Formula, System, Method, Remark, Orders of magnitude by which uptake on Mo(110) is faster than on HfO₂ at 250 °C
clean molybdenum (110) versus OH-terminated amorphous HfO₂ (6.7 OH/nm²), "initial uptake of MoO2Cl2 after the inhibitor (dimethylamino)trimethylsilane (100 Pa; a full layer wherever it stays), precursor gas at 10 Pa", transition-state theory on optB88-vdW//r2SCAN+rVV10 (no better than guessing on published processes), "r2SCAN+rVV10 missed its lab check on sticking probabilities; first steps on ideal surfaces, not a film's selectivity; one patch of a glass that a learned potential made; this approach missed its lab check on selectivity; uptake on Mo(110) may be too high", 2.3